First-principles data

Within isotropic Eliashberg theory in r²SCAN, hexagonal Nb$_{3}$AlC$_{2}$ (P6$_{3}$/mmc) is found to have a superconducting temperature by isotropic Eliashberg theory of 0.6 K.

Within isotropic Eliashberg theory in r²SCAN, rock-salt ScSe is found to have a superconducting temperature by isotropic Eliashberg theory of 10.1 K.

orthorhombic Sc$_{3}$GeSe$_{2}$ (Immm) was studied in isotropic Eliashberg theory in r²SCAN, where its superconducting temperature by isotropic Eliashberg theory equals 0.0 K.

monoclinic Sc$_{2}$WC$_{2}$ (C2/m) (spin-orbit: if heavy) was studied in Eliashberg theory (on r²SCAN's linear response, with PBEsol's spin-orbit correction), where its superconducting temperature by isotropic Eliashberg theory equals 1.0 K, its superconducting temperature by anisotropic Eliashberg theory in r2SCAN, with any correction for spin-orbit coupling equals 1.0 K, its electron-phonon coupling λ equals 0.44, its logarithmic mean energy of the phonons that couple in r2SCAN, with any correction for spin-orbit coupling equals 28.1 meV, its Sommerfeld coefficient γ in r2SCAN, with any correction for spin-orbit coupling equals 6.82 mJ/(mol K²) and its London penetration depth without defects in r2SCAN, with any correction for spin-orbit coupling equals 82 nm.

Within isotropic Eliashberg theory in r²SCAN, NiBe4Al (F-43m) is found to have a superconducting temperature by isotropic Eliashberg theory of 0.0 K.

hexagonal Na$_{3}$BaGe$_{3}$ (P6$_{3}$/m) was studied in isotropic Eliashberg theory in PBEsol, where its superconducting temperature by isotropic Eliashberg theory equals 0.0 K.

Within isotropic Eliashberg theory in r²SCAN, monoclinic Zr$_{8}$O$_{3}$N$_{2}$ (C2/m) is found to have a superconducting temperature by isotropic Eliashberg theory of 0.0 K.

hexagonal BaPd$_{2}$In$_{3}$ (P6/mmm) (spin-orbit: if heavy) was studied in isotropic Eliashberg theory in r²SCAN, where its superconducting temperature by isotropic Eliashberg theory equals 3.1 K.

Y6Ni2Pt (Immm) was studied in isotropic Eliashberg theory in r²SCAN, where its superconducting temperature by isotropic Eliashberg theory equals 0.6 K.

tetragonal SrLaSi$_{4}$ (I-4m2) was studied in isotropic Eliashberg theory in r²SCAN, where its superconducting temperature by isotropic Eliashberg theory equals 0.5 K.

Within isotropic Eliashberg theory in PBEsol, La2Pt8As (Amm2) is found to have a superconducting temperature by isotropic Eliashberg theory of 0.0 K.

Within isotropic Eliashberg theory in PBEsol, monoclinic ScTi$_{4}$N$_{5}$ (C2/m) is found to have a superconducting temperature by isotropic Eliashberg theory of 4.1 K.

Within isotropic Eliashberg theory in PBEsol, hexagonal PrPtAl (P-62m) is found to have a superconducting temperature by isotropic Eliashberg theory of 0.7 K.

Within isotropic Eliashberg theory in r²SCAN, monoclinic Sr$_{2}$CaSn$_{2}$N$_{2}$ (P2$_{1}$/m) is found to have a superconducting temperature by isotropic Eliashberg theory of 0.0 K.

Within isotropic Eliashberg theory in PBEsol, orthorhombic La$_{2}$Au$_{3}$In$_{5}$ (Cmc2$_{1}$) is found to have a superconducting temperature by isotropic Eliashberg theory of 0.4 K.

orthorhombic Nd$_{2}$Zn$_{2}$Ga$_{3}$ (Cmcm) was studied in isotropic Eliashberg theory in r²SCAN, where its superconducting temperature by isotropic Eliashberg theory equals 0.1 K.

Within isotropic Eliashberg theory in PBEsol, tetragonal Mo$_{3}$B$_{2}$ (P4/mbm) is found to have a superconducting temperature by isotropic Eliashberg theory of 5.0 K.

Within isotropic Eliashberg theory in r²SCAN, hexagonal CaNi$_{6}$Si$_{4}$ (P-6m2) is found to have a superconducting temperature by isotropic Eliashberg theory of 0.0 K.

DyIrGe (Pnma) was studied in isotropic Eliashberg theory in PBEsol, where its superconducting temperature by isotropic Eliashberg theory equals 0.0 K.